Computed values

Crystal; System; Functional; Position of the strongest Raman peak between 150 and 450 cm⁻¹ [cm^-1]; Absolute Raman efficiency of the dominant line in the 150–450 cm⁻¹ window [10⁻⁹ per cm and steradian]; Total Raman dS/dΩ (non-LO modes, 150–450 cm⁻¹) [10⁻⁹ per cm and steradian]; Contribution of the strongest Raman mode between 150 and 450 cm⁻¹ to the total peak area above 50 cm⁻¹ (without longitudinal optical modes) [%]; top vibrational frequency ν_max at q = 0 (no LO–TO correction) [cm^-1]
demicheleite-(I) (bismuth sulfoiodide); window: 150 450; r2SCAN+D4; 294; 3841.2; 7648.7; 21; 295